Simulation summary

Ta$_{3}$Al$_{2}$C (space group P4$_{1}$32), Ti$_\text{Ta}$ center, substitution level 1/12 by PET-OMat-S (machine-learned potential) => substitution energy -0.37 eV